{"formula": "InGaZnO4 in a low-density amorphous state at 4.75 g/cm³", "case": "O atom (bonded to 2 In and 2 Zn; 2.64 Å from the defect) at an O vacancy holding two H (charge 0; as two H on metals; the missing O was bonded to 1 In and 3 Zn; nearest metals Zn at 1.9 Å, In at 2.0 Å, Zn at 2.1 Å, Zn at 2.9 Å and Zn at 3.1 Å)", "xc": "r2SCAN", "remark": "not checked against measurements; a learned potential made the glass; with the core hole its sign may differ", "initial-state O 1s core-level shift (CLS) from the mean O binding energy in the defect-free film [eV]": 0.15, "O 1s binding energy shift without final-state effects, relative to the same atom in the absence of the defect [eV]": 0.18}